Computed values

TiNb2Ru3 (No. 164) was studied in PET-OMAD-S (machine-learned potential), where its lowest optical phonon at the zone centre (negative if imaginary) equals 115.2 cm⁻¹.
A neutral interstitial boron atom in La2RhGe (No. 38) (supercell of 24 atoms) was studied in r²SCAN, where its density of states within about 0.4 eV of the Fermi level equals 0.674 states/eV per atom.